DFT results

freestanding anatase (I41/amd) TiO$_2$ (101) slab with 4 cation layers, 2×1 cell, with 1 H2O taken up on each face per 39 Å² cell; r2SCAN+rVV10 (remark: not checked against measurements); effective coordination number in cation layer 1 (counted from the surface, mean of both faces): 5.3; effective coordination number in cation layer 2 (counted from the surface, mean of both faces): 5.9